First-principles data

- orthorhombic AsAlNP (P222$_{1}$): DFT-LDA (remark: doubtful: it includes the strain energy of another functional's geometry) formation energy from the elements -0.20 eV per atom
- orthorhombic Y$_{2}$ScInN$_{4}$ (Pmmm): DFT (PBEsol) formation energy from the elements -1.37 eV per atom
- tetragonal Cd$_{5}$S$_{4}$Te (I$\bar{4}$m2): DFT (PBEsol) formation energy from the elements -0.57 eV per atom
- triclinic AgZn$_{2}$I$_{5}$ (P1): rev-vdW-DF2 formation energy from the elements -0.71 eV per atom
- NbRuNiAl (F-43m): r2SCAN+rVV10 formation energy from the elements -0.46 eV per atom
- hexagonal CaNiCu$_{4}$ (P$\bar{6}$m2): r2SCAN+rVV10 formation energy from the elements -0.10 eV per atom
- cubic Au$_{7}$Si (Fm$\bar{3}$m): TM formation energy from the elements 0.07 eV per atom
- orthorhombic Ti$_{4}$N$_{3}$ (Cmmm): MS-PBEl (remark: doubtful: it includes the strain energy of another functional's geometry) formation energy from the elements -1.53 eV per atom
- trigonal Li$_{2}$SnF$_{6}$ (P$\bar{3}$1m): SCAN formation energy from the elements -3.01 eV per atom
- BaScHg2Al2 (P-3m1): DFT (PBEsol) formation energy from the elements -0.46 eV per atom
- hexagonal IrCuZn$_{4}$Si$_{2}$ (P$\bar{6}$m2): DFT (PBEsol) formation energy from the elements -0.15 eV per atom
- tetragonal AlTaO$_{4}$ (I4$_{1}$md): r2SCAN meta-GGA formation energy from the elements -3.17 eV per atom